DFT results

vdW-DF-cx run on YScAgCu (space group P4mm), (110) surface, 9.5 Å film finished: vacuum work function = 2.77 eV